Calculated properties

We ran DFT (r2SCAN) on Ba2CuO2F (R-3m) and found that its hole eff. mass (ab plane) is 8.9 m_e.
We ran DFT (r2SCAN) on Ag3InLa3Mg2 (Amm2) and found that its In 5s orbital occupancy per atom is 1.3, its occupied In 5s band center relative to the Fermi level is -5.46 eV, its In 5p orbital occupancy per atom is 2.7 and its occupied In 5p band center relative to the Fermi level is -1.73 eV.
We ran DFT (r2SCAN) on Ga5Ni4Rh (P4/mmm) and found that its ρλ along the worst axis is 11.6 ×10⁻¹⁶ Ω m².
We ran DFT (r2SCAN) on Ba3IrO7 (P4/mbm) and found that its Ba 5p orbital occupancy per atom is 5.9, its occupied Ba 5p band center relative to the Fermi level is -11.10 eV, its Ir 5d orbital occupancy per atom is 5.7, its occupied Ir 5d band center relative to the Fermi level is -6.44 eV, its O 2p orbital occupancy per atom is 5.0 and its occupied O 2p band center relative to the Fermi level is -2.44 eV.
When Ba4LiO12U3 (Im-3m) is calculated with r²SCAN+U, the average volume per atom is 16.6 A^3/atom.
When CuF6MgNa2 (P21/c) is calculated with DFT (r2SCAN), the energy above the convex hull is 20 meV per atom, the atomization energy per atom is 4.20 eV atom⁻¹ and the mass density is 3.65 g/cc.
When MnNbSn4 (P6222) is calculated with DFT (r2SCAN), the N(EF) is 0.49 per eV per atom.
We ran DFT (r2SCAN) on As6Mg4Rh7 (Im-3m) and found that its elastic constant C11 is 245 GPa, its elastic constant C12 is 101 GPa and its elastic constant C44 is 69.1 GPa.
When HoPt2Si (Pnma) is calculated with DFT (r2SCAN), the elastic constant C11 is 247 GPa, the elastic constant C12 is 133 GPa, the elastic constant C13 is 112 GPa, the elastic constant C22 is 346 GPa, the elastic constant C23 is 113 GPa and the elastic constant C33 is 200 GPa.
We ran r²SCAN+rVV10 on Eu3HgO (Pm-3m) and found that its magnetic moment is 4.49 μB per atom.
We ran r²SCAN shifted to the HSE06 gap on BaF6Pu (Fm-3m) and found that its static refractive index n(0) is 1.36, its electronic dielectric constant is 1.85, its real refractive index (589 nm) is 1.37, its νd is 78, its photon energy hν at the 1 per micron onset of direct absorption is 7.72 eV and its computed onset–gap separation (E_onset − E_gap) is 3.62 eV.
We ran DFT (r2SCAN) on CuHf4Rh3 (I4/mmm) and found that its abs. cross section per particle volume (small sphere in water, 400–700 nm) is 23 μm²/μm³ and its abs. cross section per particle volume (small sphere in water, 700–1350 nm) is 5.2 μm²/μm³.